DFT results

Q: What does r2SCAN+rVV10 give for a neutral As vacancy in InAsTe3 in R3m?
A: The change of the net moment by a vacancy is 0.00 μB.

Task: estimate the r2SCAN+rVV10 result for the v_In^× defect in rhombohedral BiInTe2 in R-3m, rhombohedral.
Answer: change of the net moment by a vacancy 0.00 μB

Q: What does DFT-r2SCAN give for the v_Ti^× defect in layered perovskite distrontium titanate?
A: The change of the net moment by a vacancy is 0.00 μB.

Task: estimate the r2SCAN+rVV10 result for a neutral Te vacancy in MgZn3Te4 in P-4m2.
Answer: change of the net moment by a vacancy 0.00 μB

Q: What does DFT-r2SCAN give for a neutral Ca vacancy in Ca2Au6Sb in P-3?
A: The change of the net moment by a vacancy is 0.00 μB.

Task: estimate the DFT-r2SCAN result for the v_Cu^× defect in monoclinic Cu2CdSnTe3S in Cm, monoclinic.
Answer: change of the net moment by a vacancy 0.00 μB

Q: What does DFT-HSE06 give for the v_O^× defect in inverse spinel magnesium gallium oxide in P4_122, tetragonal?
A: The change of the net moment by a vacancy is 0.00 μB.

Task: estimate the DFT-r2SCAN result for a neutral Se vacancy in Cu2CdSiSe4 in Pmn21.
Answer: change of the net moment by a vacancy 0.00 μB

Q: What does r2SCAN+rVV10 give for the v_Ga^× defect in tetragonal Ga2TeSe2 in I4_1md, tetragonal?
A: The change of the net moment by a vacancy is 1 μB.

Q: What does r2SCAN+rVV10 give for the v_Te^× defect in tetragonal Tm2PbTe in I4_1/amd, tetragonal (remark: 4f moments left out)?
A: The change of the net moment by a vacancy is 0.00 μB.

Task: estimate the DFT-r2SCAN result for a neutral O vacancy in LaRhO3 in Pnma.
Answer: change of the net moment by a vacancy 0.00 μB

Q: What does DFT-r2SCAN give for the v_Fe^× defect in orthorhombic Fe3GaAl2 in Pmmm, orthorhombic?
A: The change of the net moment by a vacancy is 2.32 μB.

Task: estimate the r2SCAN+rVV10 result for the v_Ge^× defect in tetragonal K2GeTe5 in I4/mcm, tetragonal.
Answer: change of the net moment by a vacancy 0.00 μB

Task: estimate the DFT (LDA) result for the v_Ca^× defect in monoclinic NaCaPd2Si in C2, monoclinic.
Answer: change of the net moment by a vacancy 0.00 μB

Task: estimate the DFT-r2SCAN result for the v_O^× defect in monoclinic Mg3Al14O24 in Cm, monoclinic.
Answer: change of the net moment by a vacancy 0.00 μB

Task: estimate the DFT-r2SCAN result for the v_O^× defect in monoclinic Na2CdSiO4 in Pc, monoclinic.
Answer: change of the net moment by a vacancy 0.00 μB